First-principles data

Task: estimate the r2SCAN+D4 result for the (010) surface plane of BaCs2I4 (C2/m, #12) (5.1 Å thick) (remark: doubtful: it includes the strain energy of another functional's geometry).
Answer: surface energy σ 0.17 J m-2

Task: estimate the PET-OMat-S (machine-learned potential) result for a neutral In vacancy (site 2 of 4) in In7AlSb8 (Amm2) (32-atom cell, from the pure elements).
Answer: formation energy E_f 2.08 eV

Q: What does PBEsol give for Mn2Te3 (P6_3/mcm, #193)?
A: The lattice parameter a is 6.707 Å, the lattice constant c is 5.615 Å, the mass per unit volume is 7.481 g/cm³, the nearest-neighbor distance averaged over all atoms is 2.700 Å and the closest atom–atom distance is 2.700 Å.

Task: estimate the HSE06 result for P substituting for S (site 1 of 3) in a sheet of TaWS3Se (1 in 18).
Answer: DOS near EF (about ±0.4 eV) 0.274 states/eV per atom

Task: estimate the PBEsol result for the (110) surface of Sc2HfCu (P4/mmm) (4.4 Å film).
Answer: DOS near EF (about ±0.2 eV) 1.252 states/eV per atom

Task: estimate the vdW-DF3-opt2 result for Bi2In3Au9Sb (R3, #146) (remark: doubtful: it includes the strain energy of another functional's geometry).
Answer: enthalpy of formation -0.04 eV/atom

Q: What does HSE06 give for Sc4YMgSe8 (R3m, #160)?
A: The DOS near EF (about ±0.4 eV) is 0.413 states/eV per atom.

Task: estimate the HSE06 result for the (11-20) surface plane of Ge3Si6C (R3m, #160) (7.5 Å thick) (remark: doubtful).
Answer: electron affinity (EA) 4.93 eV

Q: What does optB88-vdW give for a neutral S vacancy defect (Vac_S) (site 5 of 9) in ordered Hf0.8Zr0.2S1.8Te0.2 (P3m1, #156) (45-site supercell)?
A: The DOS near EF (about ±0.4 eV) is 0.297 states/eV per atom.

Task: estimate the mBEEF result for the (100) surface plane of AuRbS2 (Cmcm, #63) (14.2 Å thick).
Answer: ionisation energy 4.66 eV

Task: estimate the WC result for a neutral Zr-on-W antisite (Zr_W) in ordered Zr0.5Ti0.5WSi4 (C222, #21) (24-site supercell).
Answer: DOS near EF (about ±0.4 eV) 0.315 states/eV per atom

Task: estimate the BEEF-vdW result for BaPdGe2 (R-3m).
Answer: DOS near EF (about ±0.4 eV) 0.344 states/eV per atom

Task: estimate the PET-OMat-S (machine-learned potential) result for the (100) surface of ZrPt2Si2 (P4/nmm) (5.8 Å film).
Answer: surface energy σ 1.56 J m-2

Q: What does PBEsol give for As incorporated on the Fe sublattice (As_Fe) in L12-ordered PtFe3 (1 out of 24)?
A: The lattice parameter a is 3.678 Å, the mean distance between the dopant and its 12 nearest neighbours is 2.632 Å and the per-atom volume change ΔV/V0 is 0.337 %.

Q: What does PBEsol give for a neutral Si vacancy defect (Vac_Si) (site 1 of 4) in ordered Sr1.25Ca0.75Si (Pm, #6) (24-atom simulation cell, with respect to the elemental phases)?
A: The formation energy E_f is 2.35 eV.

Q: What does HSE06 give for Sn2Al2Ba (P4/nmm, #129) (remark: doubtful: it includes the strain energy of another functional's geometry)?
A: The enthalpy of formation is -0.34 eV/atom.